Simulation summary

LAK on r²SCAN geometries gives an In atom (bonded to 5 O; to 6 O without the defect; 2.47 Å from the defect) at an O vacancy (charge 0; the missing O was bonded to 3 In and 1 Zn; nearest metals Zn at 1.6 Å, In at 1.6 Å, In at 2.3 Å, In at 2.5 Å and Ga at 3.6 Å) in InGaZnO4 (amorphous) (remark: such values missed their lab check, which had only other elements; a learned potential made the glass) a ¹¹⁵In NMR quadrupolar coupling parameter C_Q of -177 MHz.